First-principles data

4H-SiC (P63mc), Zr_{C}, 4H polytype, quasi-cubic (k) C site, charge +1, 1 unpaired electron, Zr relaxed off the site by HSE06 (remark: from a small supercell, whose images affect the defect strongly) => distance from Zr to Si (the 4th nearest Si among the neighbors of Zr and of its starting site) 2.65 Å, stretching force constant between Zr and Si (the 4th nearest Si among the neighbors of Zr and of its starting site) 6.9 eV/Å²